Computed values

ordered Ag$_{2}$FeSnSe$_{3.5}$S$_{0.5}$ (Pm, no. 6) by TM (remark: not the ground state; doubtful: it includes the strain energy of another functional's geometry) → energy of mixing from Ag2FeSnSe4 and Ag2FeSnS4 in the Pmn21 structure -0.599 meV/atom